- monoclinic HfO$_2$, lutetium–lutetium complex ($\mathrm{Lu_{Hf}}$–$\mathrm{Lu_{Hf}}$), charge -1, spin 1/2, about C1 symmetry, nucleus: O with 2 Hf at 2.01 to 2.03 Å and 1 Lu at 2.25 Å, 2.79 Å from the atom with the most spin: HSE (remark: this charge is never the stable one) isotropic hyperfine parameter a for ¹⁷O -2.46 MHz, uniaxial hyperfine constant b of the oxygen-17 nucleus (A∥ = a + 2b) -3.76 MHz, electric quadrupole interaction constant eQV_zz/h of O-17 1.02 MHz, asymmetry parameter of the electric-field-gradient (EFG) tensor 0.54, atomic spin population (Voronoi partitioning) 0.019 electrons, N$_p$↑ − N$_p$↓ in the atom's PAW sphere 0.018 electrons
- alpha-Al$_2$O$_3$ (R$\bar{3}$c), lanthanum–zirconium complex ($\mathrm{La_{Al}}$–$\mathrm{Zr_{Al}}$), charge +2, spin 1/2, about C1 symmetry, nucleus: O with 3 Al at 1.87 to 1.94 Å, 1 O at 2.09 Å and 1 La at 2.21 Å, 2.09 Å from the atom with the most spin: DD-PBE0 on HSE06 geometries isotropic hyperfine parameter a for ¹⁷O -82.7 MHz, uniaxial hyperfine constant b of the oxygen-17 nucleus (A∥ = a + 2b) -63.1 MHz, electric quadrupole interaction constant eQV_zz/h of O-17 -5.59 MHz, atomic spin population (Voronoi partitioning) 0.364 electrons